formula & symmetry & theory & calculated minimum direct band gap [eV] \\
\hline
ZnSiO₃ & #62 & PBEsol+U & 3.936 \\